DFT results

Formula, System, Theory, Remark, Result
otherwise H-saturated Si(110), "reaction SiH3Cl(g) → SiH2Cl* + H* (dissociative adsorption) at two top atoms that surface each other across a trough (bare Si and bare Si), cell cross-section 1.25 nm² parallel to the surface", transition-state theory on rev-vdW-DF2//r2SCAN+rVV10, r2SCAN+rVV10 missed its lab check on barriers, "log10 of the rate of crossing the barrier in s⁻¹ (from the gas at 1 Torr, per free site, 400 °C) 3.6; log10 of the rate of crossing the barrier in s⁻¹ (from the gas at 1 Torr, per free site, 600 °C) 3.4; log10 of the rate of crossing the barrier in s⁻¹ (from the gas at 1 Torr, per free site, 800 °C) 3.3; log10 of the rate of crossing the barrier in s⁻¹ (from the gas at 1 Torr, per free site, 1000 °C) 3.3"
amorphous SiO2 surface with an OH density of 4.1 nm⁻², "etch step (*O)3Si(OH) + HF(g) → (*O)3SiF + H2O(g) (HF replacing OH), Si site with initial Si–O bond lengths of 1.60, 1.63, 1.64 and 1.64 Å, cell area 1.45 nm²", transition-state theory on r2SCAN+rVV10, "this method missed its lab check on barriers; one patch of a glass that a learned potential made; one site of one small amorphous model; the surface is metastable, as it has a lower form", "log10 of the rate of crossing the barrier in s⁻¹ (from the gas at 1 Torr, per free site, 25 °C) -8.6; log10 of the rate of crossing the barrier in s⁻¹ (from the gas at 1 Torr, per free site, 250 °C) -3.9; log10 of the rate of crossing the barrier in s⁻¹ (from the gas at 1 Torr, per free site, 600 °C) -1.3; log10 of the rate constant of crossing the barrier in s⁻¹ (from the adsorbed state, 25 °C) -7.1; log10 of the rate constant of crossing the barrier in s⁻¹ (from the adsorbed state, 250 °C) 1.3; log10 of the rate constant of crossing the barrier in s⁻¹ (from the adsorbed state, 600 °C) 5.7"